- otherwise H-covered Si(001)-2×1, reaction PH3(g) → PH2* + H* (dissociative adsorption) at the two atoms of one dimer (bare Ge and bare Ge), 2.36 nm² cell: r2SCAN+rVV10 d(P-Ge) of the new bond, product 2.34 Å, d(H-Ge) of the new bond, product 1.54 Å
- dimerized Ge(100)-(2×1) surface saturated with one H atom per dimer atom, reaction Ge-H* + PH3 → Ge-PH2* + H2, surface cell area 1.28 nm²: r2SCAN+rVV10 d(P–Ge) of the new bond in the product 2.34 Å